{"formula": "AgAuPd2Sn4", "sg": "P-3m1, no. 164", "xc": "OFR2", "calculated band gap [eV]": 0.0}
{"formula": "In3S4SbTe2", "sg": "Cm, no. 8", "case": "+0.8% axial strain in the [001] direction", "xc": "r²SCAN", "volume [Å³/atom]": 33}
{"formula": "B11 AgTi", "xc": "WC", "calculated band gap [eV]": 0.0}
{"formula": "tin diselenide", "sg": "R-3m, no. 166", "xc": "r2SCAN+rVV10", "calculated band gap [eV]": 0.7, "measured": "SnSe2 (P-3m1): band gap 1.0 eV"}